Calculated properties

Crystal, System, Theory, Remark, Result
the gas-phase reaction SiBr2(CH3)2 → C2H6 + SiBr2, -, ωB97M(2)//PBE0-D3(BJ), not checked against measurements, reaction enthalpy at 298 K 206.7 kJ/mol
gas-phase reaction WCl5 + Si(OH)2(OSiH3)2 → W(OSi(OH)(OSiH3)2)Cl4 + HCl, second reactant: a molecular model of a geminal silanol; surface modeled: silica, PBE0-D3(BJ)//ωB97X-D3(BJ), not checked against measurements; strong spin-orbit coupling is left out, reaction enthalpy at 298 K -47.8 kJ/mol
homogeneous gas reaction in which MoI4 and Al(CH3)2Cl swap ligands to yield MoClI3 and Al(CH3)2I, -, r²SCAN-D4//ωB97X-D3(BJ), not checked against measurements, reaction enthalpy at 298 K 20.4 kJ/mol
gas-phase reaction MoO2(acac)2 + H2 → MoO2H(acac) + Hacac, acac: acetylacetonato, ωB97M-V//PBE0-D3(BJ), not checked against measurements, reaction enthalpy at 298 K 107.3 kJ/mol; Gibbs energy of reaction at 298 K and 1 bar 78 kJ/mol; Gibbs energy of reaction at 500 K and 1 bar 58 kJ/mol; Gibbs energy of reaction at 700 K and 1 bar 39 kJ/mol
the gas-phase silylation MoOF4 + Si2H6 → MoO(SiH3)F3 + SiH3F, -, PBE0-D3(BJ)//ωB97X-D3(BJ), not checked against measurements, reaction enthalpy at 298 K -23.9 kJ/mol
reaction of MoCl4 with SiH4 to form Mo(SiH3)Cl3 and HCl in the gas phase, -, ωB97M-V//ωB97X-D3(BJ), not checked against measurements, reaction enthalpy at 298 K 74.9 kJ/mol; Gibbs energy of reaction at 100 °C and 1 bar 69.3 kJ/mol; Gibbs energy of reaction at 200 °C and 1 bar 67.6 kJ/mol; Gibbs energy of reaction at 300 °C and 1 bar 65.8 kJ/mol; Gibbs energy of reaction at 400 °C and 1 bar 63.9 kJ/mol
the gas-phase reaction Al(CH3)BrCl → AlBr + CH3Cl, -, optB88-vdW//PBE0-D3(BJ), not checked against measurements, reaction enthalpy at 298 K 270.0 kJ/mol
gas-phase reaction Si(nPr)(NMe2)3 → SiH(NMe2)3 + propene, -, PBE0-D3(BJ), not checked against measurements, reaction enthalpy at 298 K 127.4 kJ/mol; reaction entropy at 298 K and 1 bar 177 J/(mol K)
homogeneous gas reaction in which Co(CH2CHCH2)(CO)3 and AlCl3 swap ligands to yield CoCl(CO)3 and Al(CH2CHCH2)Cl2, -, CCSD(T)//ωB97X-D3(BJ), not checked against measurements; a large T1 diagnostic, reaction enthalpy at 298 K 142.0 kJ/mol
gas-phase reaction Sb(NiPr2)3 → Sb(NHiPr)(NiPr2)2 + propene, -, ωB97M(2)//PBE0-D3(BJ), not checked against measurements, reaction enthalpy at 298 K 47.4 kJ/mol
gas-phase reaction AsH2(NH2) → AsH + NH3, -, CCSD(T)//PBE0-D3(BJ), not checked against measurements, reaction enthalpy at 298 K 105.9 kJ/mol
the gas-phase abstraction TiCl4 + H → TiCl3 + HCl, -, PW6B95-D3(BJ)//ωB97X-D3(BJ), the same calculation in ωB97M-V missed its lab check on transition metals' reaction enthalpies, reaction enthalpy at 298 K -67.7 kJ/mol
gas-phase reaction GeH3(NCO) → GeH2 + HNCO, -, r²SCAN-D4//PBE0-D3(BJ), not checked against measurements, reaction enthalpy at 298 K 196.4 kJ/mol
gas-phase abstraction Ru(chd)(CO)3 + CH3 → Ru(cyclo[CH2CHCHCHCHCH])(CO)3 + CH4, "chd: 1,3-cyclohexadiene", r²SCAN-D4//ωB97X-D3(BJ), the same calculation in ωB97M-V missed its lab check on transition metals' reaction enthalpies, reaction enthalpy at 298 K -74.8 kJ/mol
gas-phase reaction AlH2(N(CH3)2) → AlH3 + CH3NCH2, -, RPBE//PBE0-D3(BJ), the same calculation in ωB97M-V missed its lab check, reaction enthalpy at 298 K 158.1 kJ/mol
homogeneous gas reaction in which GaF3 and BCl3 swap ligands to yield GaClF2 and BCl2F, -, PBE0-D3(BJ)//ωB97X-D3(BJ), not checked against measurements, reaction enthalpy at 298 K -93.6 kJ/mol